RPBE predicts that Sc at the Σ13 (431)[-111] symmetric tilt grain boundary in bcc Mo (one solute atom per 1.01 nm²) (remark: the same calculation in r2SCAN missed its lab check) has a segregation energy at the preferred site with respect to the substitutional position in bulk Mo (negative = exothermic) of -0.69 eV. TASK on r2SCAN+rVV10 geometries gives a shorted capacitor of wurtzite AlN (0001) between Pt(111) electrodes (8 cation planes thick, fcc Pt strained to fit the film, abrupt single-domain model, with 2/3 N added for each outermost cation at its top interface, at the bottom electrode) (remark: the same calculation in r2SCAN+rVV10 missed its lab check; an electrode reconstructed; includes any change in the interface's bonding) a change in electron Schottky barrier height on polarization reversal (P away from minus toward the electrode) of -0.01 eV. HSE06 hybrid DFT gives the Ge_Y-N_O complex in C-type yttrium(III) oxide (charge +3, spin 1/2, on the Y site with 6 O at a mean 2.28 Å, about C1 symmetry, nucleus: Y with 5 O at 2.16 to 2.28 Å, 3.27 Å from the atom with the most spin) a spin density integrated over the atom's Voronoi cell of 0.003 electrons and a p-orbital spin population in the atom's PAW sphere of 0.001 electrons. r2SCAN meta-GGA predicts that SnO2 (P42/mnm) at a substitutional I doping level of 5.7×10²⁰/cm³ (1.04% of O positions) (periodic array of neutral dopants, at the undoped r2SCAN lattice, a competing form, site symmetry mm2) (remark: not checked against measurements) has an energy relative to the preferred form with site symmetry m of 0.14 eV, an interatomic distance from I averaged over its first nearest neighbors (1NN) of 2.538 angstrom, a smallest interatomic separation between I and its nearest neighbors (NN) of 2.485 angstrom, a longest bond length around I of 2.565 angstrom and a displacement Δr of I relative to the host lattice site of 0.11 angstrom. DFT (PBEsol) gives the band of the N-C stretch of CH2 bonded to C and N (mixed with the C-C stretch of CH3 bonded to C; rock of CH3 bonded to C; 2 modes per cell) at the reacting site after the step O-H* + Hf(NEtMe)4 → O-Hf(NEtMe)3* + HNEtMe on Ge(100)-(2×1) with coadsorbed OH and H (one pair per dimer, all OH along one edge of the dimer row) (cell covering 1.3 square nanometres) (remark: not checked against measurements; the product may have lower forms) an infrared band strength per cell for out-of-plane polarisation of 7.6 km/mol. RPBE//rev-vdW-DF2 gives the reaction Cu(Me-amd)* → Cu(CH3NC(CH3)NCH2)* + H* on Al-terminated θ-CuAl2(001) precovered with 15.7 Al per nm² (1.46 nm² cell, Me-amd: N,N'-dimethylacetamidinate) (remark: the surface itself rearranges; no saddle was found on the path) an E_max of the proposed path vs. gas-phase reactant of -2.03 eV. r2SCAN meta-GGA predicts that bismuth incorporated on the aluminum sublattice in rhombohedral lanthanum aluminum oxide has a nearest-neighbour Bi–O distance, charge state +2 of 2.03 angstrom, a Bi dopant offset from the lattice site at q = +2 of 0.00 angstrom, a nearest-neighbour Bi–O distance, charge state 0 of 2.18 angstrom and a Bi dopant offset from the lattice site at q = 0 of 0.02 angstrom. r2SCAN meta-GGA predicts that rock salt Zn0.67Mg0.33O with S on 8.33% of the anion sites (stress-free, one quasi-random Zn32Mg16O44S4 cell) (remark: the same calculation in r2SCAN+rVV10 missed its lab check) has an energy referenced to the wurtzite polymorph of 157.1 meV per formula unit. RPBE on rescaled rev-vdW-DF2 geometries predicts that Ta in place of one Si atom 0.3 Å below the Si-terminated C49-TiSi2(021) surface (axes a < c < b) (remark: the same calculation in rev-vdW-DF2 missed its lab check on pure metals; the real surface would probably be partly covered by its own adatoms) has an E_f(Ta_Si) with respect to solid Ta and Si of 1.89 eV and a segregation energy E_seg with respect to the same type of site at a depth of 5.1 Å (negative if this site is favoured) of -0.26 eV. r2SCAN+rVV10//rev-vdW-DF2 gives SiHI2 on silicon-terminated CoSi2(111) with a pre-existing N,N′-diisopropylacetamidinate (iPr-amd) coverage of 1.3 per nm² (1.49 nm² cell, iPr-amd: N,N'-diisopropylacetamidinate) (remark: the same calculation in rev-vdW-DF2 missed its lab check on clean surfaces; an adsorbed state may be short-lived; the clean surface's cell may differ in width) a coverage-induced change in adsorption energy from the clean surface (positive if weaker) of 0.34 eV. DFT (PBEsol) gives polar orthorhombic (Pca2_1) HfO2, Mg on 3.12% of cation sites, compensating O vacancies on 1.56% of O sites, uncompensated O vacancies on 1.56% of O sites (σ = 0, Hf31MgO62 SQS (one configuration), monodomain, direction 1 = longest axis, direction 3 = +P defined from the fluorite structure) (remark: not checked against measurements) an e33 of -1.29 C/m2, an e31 of -1.30 C/m2, an e32 of -1.28 C/m2, an e15 of -0.20 C/m2 and an e24 of 0.69 C/m2. PBE0-D3(BJ) on r2SCAN+rVV10 geometries gives the reaction Sn-O + NH3 → Sn-NH2 + H-O of one molecule with one Sn-O bond in ZnSnO3 in the amorphous state (one representative site: d(Sn–O) = 2.06 Å, attacked Sn neighbors 6 O, leaving O neighbors 2 Zn + 2 Sn, ∠Sn–O–X = 91°, 98°, 104° from this bond) (remark: a learned potential made the glass) a computed gamma-point energy gap of the simulation cell before exposure to the molecule of 3.13 eV and a computed Eg(Γ) of the cell in the reactant complex of 3.19 eV. ωB97M-V//r2SCAN+rVV10 predicts that the etch step *HfBr3 + HBr(g) → *HfBr3-Br + H (on 1 O), where Br is shared with Hf and Hf (HBr splitting its H-Br bond; once the site has reacted with 3 HBr) on pristine amorphous HfO2 surface (simulation cell with a 1.19 nm² cross-section parallel to the surface) (remark: not checked against measurements; a surface atom is also pulled from its site; one patch of a glass that a learned potential made; other bonds change too; the product isn't quite the equation's) has a reaction energy from the separated reactants to the product of -1.50 eV. r2SCAN+rVV10 gives a wurtzite AlN(0001) thin film sandwiched between IrAl(110) electrodes under short-circuit conditions (8 cation planes thick, CsCl-type IrAl strained to fit the film, abrupt single-domain model, polarized from bottom to top, with one N moved from the film's outermost layer into the electrode at the bottom interface, one per 83 Å², neutral cell, planes counted from the interface that the polarization points away from) (remark: not checked against measurements; the electrode is strained by up to 5.8%; an electrode reconstructed; the defect may be spread over several sites) a LDOS at EF (cation plane 1) of 0.0097 per eV per cation, a LDOS at EF (cation plane 2) of 0.0010 per eV per cation, a LDOS at EF (cation plane 3) of 9.7e-05 per eV per cation and a LDOS at EF (cation plane 4) of 1.5e-05 per eV per cation. r2SCAN+rVV10 gives the reaction SiH2Cl2(g) → SiH2Cl* + Cl* (dissociative adsorption) at the two atoms of one dimer (bare Ge and bare Ge) on Ge0.875Sn0.125(001)-(2×1) with H background coverage around the reaction site, fully strained to Ge (−1.9%) (cell cross-section 2.56 nm² parallel to the surface) (remark: not checked against measurements; one random arrangement of the alloy) a binding energy before reaction (negative if bound) of -0.44 eV and a reaction energy relative to the separated reactants of -1.56 eV. r2SCAN+rVV10 gives a C atom (in CH3In; bonded to 3 H and In) of the adsorbed product of the step InMe2* → InMe* + Me* (earlier: InMe3 dissociates at its bond to Me) on clean (100)-oriented TiN surface (at a coverage of 0.86/nm²) (remark: the program warned about the relaxation's electronic state; the product may have lower forms) a distance from C to its nearest bonded H neighbour of 1.09 angstrom, a longest C–H bond of 1.10 angstrom, a carbon–indium bond length of 2.25 angstrom and a z − z(top heavy atom of the adsorbate-free surface) of 2.7 angstrom. binary-encounter-Bethe (BEB) theory on G0W0 levels//ωB97X-D3(BJ) gives gaseous PCl2(NHMe) (name: dichloro(methylamino)phosphine) (remark: not checked against measurements) a total electron-impact ionization cross section at 12 eV of 0.584 Å², a total electron-impact ionization cross section at 15 eV of 2.48 Å², a total electron-impact ionization cross section at 20 eV of 6.14 Å², a total electron-impact ionization cross section at 30 eV of 11.2 Å², a total electron-impact ionization cross section at 50 eV of 15.2 Å² and a total electron-impact ionization cross section at 70 eV of 15.8 Å². rev-vdW-DF2 gives subsurface interstitial Si under the Al/Ru-terminated RuAl(110) surface (1.3 Si atoms/nm², most stable site 2.15 to 4.3 Å deep) (remark: metastable, as a structure with a displaced host atom lies over 1 eV lower) a greatest distance moved by a host atom of 1.17 angstrom and a host strain energy E_strain of 5.26 eV. scalar-relativistic r2SCAN gives an isolated Os⁰–Hg⁰ atom pair (different orbitals for different spins, lowest state found) an expectation value of the total spin-squared operator S² at r = 1 Å of 2.02, an expectation value of the total spin-squared operator S² at r = 1.1 Å of 2.01, an expectation value of the total spin-squared operator S² at r = 1.2 Å of 2.01, an expectation value of the total spin-squared operator S² at r = 1.3 Å of 2.01, an expectation value of the total spin-squared operator S² at r = 1.4 Å of 2.02 and an expectation value of the total spin-squared operator S² at r = 1.5 Å of 2.05. rev-vdW-DF2 gives the SiH3CH3* → SiH2CH3* + H* step on Si-terminated NiSi2(111) at a PF3 precoverage of 1.7 nm⁻² (1.15 nm² of surface per periodic cell) (remark: this method missed its lab check on clean surfaces' barriers; an adsorbed state may be short-lived) a reverse barrier referenced to the products adsorbed separately of 1.62 eV. LAK on r2SCAN geometries gives an O atom (bonded to 3 In and 1 Zn; 3.76 Å from the defect) at an O vacancy with one H 3.4 Å away (charge -1; as H on metal; the missing O was bonded to 3 In and 1 Zn; the metals nearest to the vacant site are Zn at 1.6 Å, In at 1.9 Å, In at 1.9 Å, In at 2.8 Å and In at 3.4 Å) in non-crystalline In-Zn oxide of metal composition In:Zn = 1:1 (remark: such values missed their lab check; a learned potential made the glass; it may ionize in a larger cell; metals trap two of the electrons, and in HSE06 such forms are almost never as stable as charge +1) a ¹⁷O QCC (C_Q) of -1.61 MHz. DD-r2SCAN predicts that S on Si's site next to a vacancy of Si in diamond cubic Si (space group Fd-3m) (in its lowest form at each charge) has a lowest principal value of the defect elastic dipole, q = +1, Fermi energy at the valence-band maximum (expansion positive) of -23.0 eV, a middle principal elastic dipole moment at charge +1, Fermi level at VBM (sign convention: positive expands the crystal) of -6.5 eV and a highest elastic dipole principal value for the defect with charge +1, Fermi level at the top of the valence band (expansion positive) of 2.5 eV. r2SCAN meta-GGA gives As-core undissociated 60° dislocation with Ni on the Ga site, in gallium(III) arsenide (space group F-43m) (Burgers vector 1/2⟨110⟩, line along ⟨110⟩, glide plane (111), core structure: glide set, with a 5/7 ring and a single period, one defect per 16.0 Å of line) (remark: not checked against measurements; an electronic state is unsure) a bulk defect level (0/-1) above Ev of 0.29 eV. detailed balance with unit sticking on rev-vdW-DF2 gives SiBr3N(CH3)2* on tetragonal MoSi2(110) (Mo/Si termination) (remark: this method missed its lab check on binding energies; an adsorbate has partly split) a log10 of the thermal desorption rate constant k_des in s⁻¹ at 200 °C of -6.1, a log10 of the thermal desorption rate constant k_des in s⁻¹ at 300 °C of -2.0 and a log10 of the thermal desorption rate constant k_des in s⁻¹ at 400 °C of 0.8.